Q: What does optB86b-vdW on r2SCAN geometries give for Ti diffusion by exchange with a vacancy in Ni2Al3 (No. 164) (on Ni's site, paired with a vacancy of Ni) (remark: not checked against measurements; an upper bound; activation energies built on it missed their lab check)?
A: The migration energy in the (001) plane is 2.28 eV, the upper-bound activation energy for migration in three dimensions is 2.81 eV and the highest saddle-point energy for solute jumps, relative to the most stable solute–vacancy pair is 1.95 eV.

Task: estimate the B3LYP-D4/C-PCM result for the first transition state in the aqueous cleavage of the Si-H bond of Si(OSiH3)2(SiH3)-H (a cluster model of silicon's native oxide) by F⁻ with NH4⁺ (3 further explicit waters, etchant at 1 mol/L, its parts already together, associative path; at this point: Si-F forms).
Answer: Si–H distance to the leaving group 1.475 Å, magnitude of the imaginary vibrational frequency 58 cm⁻¹, Si···F distance for the bond being formed 2.316 Å and ∠(incoming group···central atom–leaving group) 77 degrees

Task: estimate the harmonic transition-state theory on rev-vdW-DF2 result for the reaction H2* + I* → HI* + H* on Si-terminated ZrSi2(021) (axes c < a < b) (remark: this method missed its lab check on barriers).
Answer: base-10 logarithm of the per-site forward rate constant in s⁻¹ at 200 °C and unit coverages -1.4, base-10 logarithm of the per-site forward rate constant in s⁻¹ at 300 °C and unit coverages 1.0, base-10 logarithm of the per-site forward rate constant in s⁻¹ at 400 °C and unit coverages 2.7 and lg(k_rev/s⁻¹) at 300 °C, site-normalised, unit coverages 9.0

Q: What does RPBE//r2SCAN+rVV10 give for the etch step (*Ge)3GeBr + HF(g) → (*Ge)2GeBrF + *GeH (HF breaking the Ge-Ge back bond) on (111)-oriented germanium in which every top surface atom carries one Br atom (1.25 nm² cell) (remark: r2SCAN+rVV10 missed its lab check on barriers; a higher saddle may lie on the way; other bonds change too; the product probably lies well above its usual form)?
A: The Ea,rev is 0.90 eV.